DFT results

Crystal, Space group, System, Method, Remark, Result
3C-SiC, F4̄3m, "Pt atom occupying a Si lattice site, defect charge +2, carrier-phonon scattering not included", r²SCAN + T-matrix and Boltzmann transport, this method missed its lab check on dopants that give free carriers; the defect's scattering is probably a little low, "k_L (300 K, defect conc. 1e17 cm⁻³) 500 W m⁻¹ K⁻¹; κ_L at 300 K with 1 × 10¹⁸ defects/cm³ 472 W m⁻¹ K⁻¹; k_L (300 K, defect conc. 1e19 cm⁻³) 370 W m⁻¹ K⁻¹; 300 K lattice thermal conductivity at a defect density of 1E20 cm-3 169 W m⁻¹ K⁻¹"
C, Fd3̄m, "substitutional O atom, neutral charge state, spin moment 2 μ_B, defect density 1×10²⁰ cm⁻³", r²SCAN + T-matrix and Boltzmann transport, this method missed its lab check; leaves out scattering by the defect's spin or reorientation, lattice contribution to thermal conductivity at 300 K including boundary scattering with L_b = 20 nm 63.0 W m⁻¹ K⁻¹; lattice contribution to thermal conductivity at 300 K including boundary scattering with L_b = 100 nm 170 W m⁻¹ K⁻¹; lattice contribution to thermal conductivity at 300 K including boundary scattering with L_b = 1000 nm 370 W m⁻¹ K⁻¹
monoclinic Ga₂O₃, -, "Na atom occupying a Ga lattice site, Ga_oct site, charge state -2, n_def = 1 × 10²⁰ cm⁻³, scattering by free carriers not included, isotropic average", HSE06 (partly with r²SCAN force constants) + T-matrix and Boltzmann transport, the same calculation in r2SCAN missed its lab check on dopants that give free carriers, "κ_L (300 K, defect mass perturbation only) 15.8 W m⁻¹ K⁻¹"
AlN, -, "aluminum monovacancy (V_Al), defect charge -3, conc. 1E20 cm-3, w/o free-carrier scattering, directional avg.", HSE06 (partly with r²SCAN force constants) + T-matrix and Boltzmann transport, the same calculation in r2SCAN missed its lab check on dopants that give free carriers; the defect's scattering is probably a little low; a lower structure may have been missed; this charge state may not be the stable one, lattice contribution to thermal conductivity at 300 K including boundary scattering with L_b = 20 nm 25.6 W m⁻¹ K⁻¹; lattice contribution to thermal conductivity at 300 K including boundary scattering with L_b = 100 nm 49.1 W m⁻¹ K⁻¹; lattice contribution to thermal conductivity at 300 K including boundary scattering with L_b = 1000 nm 81.7 W m⁻¹ K⁻¹